Computed values

DFT (r2SCAN) run on Rb2Na4AsP (Pmm2) finished: polycrystalline shear wave velocity = 1.935 km/s, Θ_D (elastic) = 204.1 K
r2SCAN+rVV10 run on Te₄O₉ (R3̄, rhombohedral), Mg at the Te position (6-fold site), 1-in-8 replacement finished: total spin moment m_s of the cell = 4.001 Bohr magnetons, maximum spin magnetic moment on a single atom = 0.347 Bohr magnetons